DFT results

When the (001) surface of WRh3 (Pmmn) (14.2 Å film) is calculated with r2SCAN+D3(BJ)+SOC (remark: doubtful: it includes the strain energy of another functional's geometry), the surface energy γ is 3.1 J/m².
When the (010) surface of Mg5Rh6Sn (Cmmm) (19.7 Å film) is calculated with hybrid DFT (HSE06), the work function φ is 4.3 eV.
We ran DFT-PBEsol on tetragonal CrTa2 (I4/mmm, #139) and found that its Debye temperature from elastic constants is 239.5 K.
When a (110)-oriented slab of SnPd2Ti (thickness of about 9 Å, with substitution of the outermost Pd by Pt) is calculated with DFT-PBEsol, the average nearest-neighbour interatomic distance is 2.664 angstrom, the thickness between the outermost atoms is 7.231 angstrom and the nearest-neighbour distance from a substitution site to the rest of the slab is 2.607 angstrom.